DFT results

Task: estimate the r2SCAN+rVV10 with HSE06 band edges result for a native W interstitial in 3R-S2W (R3m) (in the growth environment that most promotes this defect) (remark: further charges may be stable).
Answer: formation energy with the Fermi level at midgap 4.74 eV

Q: What does r2SCAN meta-GGA give for luzonite Ga0.75Al0.25As?
A: The E_above_hull is 3 meV/atom, the cohesive energy of the solid is 3.44 eV atom⁻¹ and the calculated density is 4.88 g/cm3.

Task: estimate the DD-RSH-CAM result for F on O's site in C11H10O3 (P21) (site 2a at 0.13 0.5 0.02).
Answer: trap level Et − Ev (+1/0) 1.07 eV, trap depth Ec − Et (+1/0) 2.83 eV, trap level Et − Ev (0/-1) 3.71 eV and trap depth Ec − Et (0/-1) 0.19 eV

Q: What does r2SCAN meta-GGA give for a hexagonal LaNi2Rh3(10-11) slab (P6/mmm) (outermost layer LaRh2, subsurface Ni)?
A: The E_vac − EF is 3.8 eV.

Q: What does r2SCAN+rVV10 give for a tetragonal ordered In0.5Ga0.5Bi(110) slab (I-42d) (outermost layer Bi, subsurface InGa)?
A: The displacement of surface bismuth atoms away from the middle of the slab is 0.33 Å.

Q: What does r2SCAN+rVV10 with HSE06 band edges give for a Si-on-Ga substitution in wurtzite GaSb (P6_3mc) (in the growth environment that most promotes this defect)?
A: The defect formation energy at the valence band maximum (q = +1) is 0.52 eV, the defect formation energy at the valence band maximum (q = 0) is 1.25 eV and the defect formation energy at the valence band maximum (q = -1) is 2.24 eV.

Task: estimate the r2SCAN+rVV10 result for monoclinic MnPdTe4 (C2/m).
Answer: d_interlayer (bulk) 5.47 Å and shortest interatomic distance between layers 3.46 Å

Task: estimate the r2SCAN meta-GGA result for a tetragonal Heusler CoRh2Sb(101) slab (outermost layer Sb, subsurface Rh).
Answer: E_vac − EF 4.5 eV